Simulation summary

At the at 0 K, the Pockels tensor level, Ba3Ir2H12 (P-3m1) shows a largest component of the clamped Pockels tensor of 0.00 pm/V, a clamped (n³r/ε)_max with ε along the field of 0.00 pm/V and a max. n³r^S of 0.00 pm/V.
At the at 0 K, the Pockels tensor level, fluoborite (Mg3(BO3)F3) shows a largest component of the clamped Pockels tensor of 0.00 pm/V, a highest ratio of constant-strain n³r to relative permittivity along the field of 0.00 pm/V and a clamped (n³r)_max of 0.0 pm/V.
At the at 0 K, the Pockels tensor level, cubic F3 Mg3 N1 (Pm-3m) shows a largest component of the clamped Pockels tensor of 0.00 pm/V, a highest ratio of constant-strain n³r to relative permittivity along the field of 0.00 pm/V and a clamped (n³r)_max of 0.0 pm/V.
At the at 0 K, r2SCAN level, orthorhombic Ga1 Li1 S1 Te1 (Pna2_1) shows a largest component of the clamped Pockels tensor of 1.55 pm/V, a clamped (n³r/ε)_max with ε along the field of 2.44 pm/V and a max. n³r^S of 19.6 pm/V.
At the at 0 K, PBEsol level, rhombohedral rubidium tantalate (RbTaO3) (R3m) shows a largest component of the clamped Pockels tensor of 78.52 pm/V, a max. n³r^S of 1001.7 pm/V and a highest ratio of constant-strain n³r to relative permittivity along the field of 10.51 pm/V.
According to at 0 K, the Pockels tensor, rhombohedral Br6 Ca1 Cs2 Ge1 (R-3) has a largest component of the clamped Pockels tensor of 0.00 pm/V, a clamped (n³r/ε)_max with ε along the field of 0.00 pm/V and a max. n³r^S of 0.00 pm/V.
At the at 0 K, PBE level, rhombohedral boron nitride (BN) (R3m) shows a largest component of the clamped Pockels tensor of 5.40 pm/V, a max. n³r^S of 42.1 pm/V and a highest ratio of constant-strain n³r to relative permittivity along the field of 8.12 pm/V.
At the at 0 K, PBEsol level, RbBaIrH6 (F-43m) shows a largest component of the clamped Pockels tensor of 7.44 pm/V, a max. n³r^S of 51.7 pm/V and a highest ratio of constant-strain n³r to relative permittivity along the field of 6.15 pm/V.
At the at 0 K, r2SCAN level, LiOCN (R3m) shows a largest component of the clamped Pockels tensor of 6.98 pm/V, a max. n³r^S of 28.6 pm/V and a clamped (n³r/ε)_max with ε along the field of 3.88 pm/V.
At the at 0 K, r2SCAN level, W(PO4)N (Cc) shows a largest component of the clamped Pockels tensor of 13.49 pm/V, a clamped (n³r)_max of 130.4 pm/V and a highest ratio of constant-strain n³r to relative permittivity along the field of 13.73 pm/V.
According to at 0 K, r2SCAN, rhombohedral sodium iodate (NaIO3) (R3c) has a largest component of the clamped Pockels tensor of 14.34 pm/V, a clamped (n³r)_max of 86.6 pm/V and a highest ratio of constant-strain n³r to relative permittivity along the field of 11.98 pm/V.
According to at 0 K, r2SCAN, monoclinic trilithium niobate (Li3NbO4) (C2) has a largest component of the clamped Pockels tensor of 75.21 pm/V, a clamped (n³r)_max of 684.2 pm/V and a highest ratio of constant-strain n³r to relative permittivity along the field of 6.76 pm/V.
At the at 0 K, the Pockels tensor level, SrCaTi2O6 (Cmcm) shows a largest component of the clamped Pockels tensor of 0.00 pm/V, a highest ratio of constant-strain n³r to relative permittivity along the field of 0.00 pm/V and a clamped (n³r)_max of 0.0 pm/V.
According to at 0 K, r2SCAN, trigonal Cs1 Ge1 I1 O6 (P312) has a largest component of the clamped Pockels tensor of 0.70 pm/V, a highest ratio of constant-strain n³r to relative permittivity along the field of 0.46 pm/V and a clamped (n³r)_max of 3.8 pm/V.
At the at 0 K, r2SCAN+rVV10 level, CaPbTi2O6 (Pmc21) shows a largest component of the clamped Pockels tensor of 46.13 pm/V, a clamped (n³r)_max of 684.8 pm/V and a highest ratio of constant-strain n³r to relative permittivity along the field of 7.43 pm/V.
According to at 0 K, r2SCAN, Ba(IO3)2 (R3) has a largest component of the clamped Pockels tensor of 9.84 pm/V, a max. n³r^S of 59.1 pm/V and a clamped (n³r/ε)_max with ε along the field of 6.46 pm/V.
At the at 0 K, r2SCAN+rVV10 level, InAlSe3 (R3m) shows a largest component of the clamped Pockels tensor of 6.74 pm/V, a max. n³r^S of 98.5 pm/V and a clamped (n³r/ε)_max with ε along the field of 13.57 pm/V.
At the at 0 K, r2SCAN level, tetragonal Ba3 Ca1 O12 Ti4 (I4mm) shows a largest component of the clamped Pockels tensor of 49.85 pm/V, a clamped (n³r)_max of 570.1 pm/V and a highest ratio of constant-strain n³r to relative permittivity along the field of 8.71 pm/V.
According to at 0 K, r2SCAN+rVV10, hexagonal lithium iodate has a largest component of the clamped Pockels tensor of 9.03 pm/V, a max. n³r^S of 57.4 pm/V and a clamped (n³r/ε)_max with ε along the field of 8.19 pm/V.
At the at 0 K, r2SCAN+rVV10 level, cubic potassium tetrathioantimonate (K3SbS4) (I-43m) shows a largest component of the clamped Pockels tensor of 3.01 pm/V, a clamped (n³r)_max of 22.4 pm/V and a highest ratio of constant-strain n³r to relative permittivity along the field of 3.04 pm/V.
At the at 0 K, the Pockels tensor level, monoclinic cadmium hydroxide bromide (Cd(OH)Br) (C2/m) shows a largest component of the clamped Pockels tensor of 0.00 pm/V, a clamped (n³r/ε)_max with ε along the field of 0.00 pm/V and a max. n³r^S of 0.00 pm/V.
At the at 0 K, r2SCAN level, hexagonal H3 I3 O1 Pb1 (P6_3) shows a largest component of the clamped Pockels tensor of 5.52 pm/V, a clamped (n³r/ε)_max with ε along the field of 2.73 pm/V and a max. n³r^S of 48.1 pm/V.
At the at 0 K, r2SCAN level, rhombohedral barium metatitanate shows a largest component of the clamped Pockels tensor of 26.95 pm/V, a clamped (n³r)_max of 310.6 pm/V and a highest ratio of constant-strain n³r to relative permittivity along the field of 11.30 pm/V.
At the at 0 K, the Pockels tensor level, orthorhombic Cl2 K4 S3 (Pnma) shows a largest component of the clamped Pockels tensor of 0.00 pm/V, a clamped (n³r/ε)_max with ε along the field of 0.00 pm/V and a max. n³r^S of 0.00 pm/V.
At the at 0 K, r2SCAN+rVV10 level, cubic magnesium telluride (MgTe) (F-43m) shows a largest component of the clamped Pockels tensor of 1.50 pm/V, a clamped (n³r)_max of 16.6 pm/V and a highest ratio of constant-strain n³r to relative permittivity along the field of 2.31 pm/V.
According to at 0 K, r2SCAN, cubic H6 Na1 Re1 Zr1 (F-43m) has a largest component of the clamped Pockels tensor of 15.43 pm/V, a max. n³r^S of 374.2 pm/V and a clamped (n³r/ε)_max with ε along the field of 17.75 pm/V.
At the at 0 K, r2SCAN+rVV10 level, orthorhombic Se3 Sn1 Sr2 (Imm2) shows a largest component of the clamped Pockels tensor of 24.94 pm/V, a clamped (n³r)_max of 549.2 pm/V and a highest ratio of constant-strain n³r to relative permittivity along the field of 32.76 pm/V.
At the at 0 K, r2SCAN level, CsPbF3 (R3c) shows a largest component of the clamped Pockels tensor of 9.37 pm/V, a clamped (n³r)_max of 43.5 pm/V and a highest ratio of constant-strain n³r to relative permittivity along the field of 3.17 pm/V.
According to at 0 K, the Pockels tensor, hexagonal C1 F1 O3 Tl3 (P6_3/m) has a largest component of the clamped Pockels tensor of 0.00 pm/V, a clamped (n³r/ε)_max with ε along the field of 0.00 pm/V and a max. n³r^S of 0.00 pm/V.